PBEsol ΔSCF on r2SCAN+rVV10 geometries gives a surface Mo atom (bonded to O and 10 Mo, and to 2 O of the adsorbate; 1.1 Å below the adsorbate-free surface's top heavy atom; one of 3 alike) beside intact adsorbed RuO4 on Mo(110), with half a layer of O in threefold hollows (2×1) (coverage 0.89 per nm²) (remark: its lab check passed, but had no case like this; partly dissociated, with a bond stretched by over 18%; at best metastable, as a reacted form is lower; a bond of the surface opens) a Mo 3d5/2 core-level binding energy relative to EF (calibrated against one experimental peak) of 228.39 eV and a Mo 3d5/2 chemical shift referenced to the substrate's own Mo 3d5/2 line of 0.50 eV.